First-principles data

Compound & Space group & Case & Theory & Remark & Result \\
\hline
Mg3ICl5 & P31m, trigonal & - & r²SCAN+D3(BJ) & doubtful & hole mass (harmonic mean over directions) 2.179 m_e \\
Si4Sn3Ge & Pm & - & PBEsol & - & theoretical band gap 0.00 eV \\
GeBi2Te4 & - & 2D sheet, in-plane strain εxx = εyy = +1% & PBE & doubtful & electron affinity 4.91 eV \\
TaNb2Al9 & Immm & (001) surface, 17.2 Å film & PBEsol & - & theoretical band gap 0.00 eV \\